Calculated properties

Nb5Se8 [C2/m] was studied in r2SCAN+rVV10, where its volumetric mass density equals 6.72 g/cc, its E_hull (compound itself excluded from the hull) equals 36 meV/atom, its cohesive energy per atom equals 5.26 eV atom⁻¹ and its electronic density of states at the Fermi level N(EF) equals 0.28 per eV per atom.